SevenNet-l3i5+D3(BJ) (machine-learned potential) gives digallium pentatelluride (Cmc21) (remark: without LO-TO splitting) a top optical phonon of 232 cm⁻¹. r2SCAN gives the Ag_Mg defect (site 3 of 3) in Cd3Mg3S5Se (Pm) (1 in 6) a substitution energy of 4.03 eV. rev-vdW-DF2 predicts that the (100) face of InIr2Nb2 (P4/mbm) (3.8 Å film) has a density of states within about 0.2 eV of the Fermi level of 0.992 states/eV per atom. r²SCAN+SOC predicts that GaZnIrTi (F-43m) has a hole mass (harmonic mean over directions) of 0.553 m_e.